Computed values

A neutral Fr vacancy in Fr₂AsOF₅ in I4mm, #107 (supercell of 36 atoms) was studied in PBEsol, where its M_tot per cell equals 1 μB and its maximum spin magnetic moment on a single atom equals 0.223 μB.
Within HSE06, magnesium bismuth oxide (MgBi₄O₈) in P1, #1 is found to have a theoretical HOMO-LUMO gap of 1.863 eV.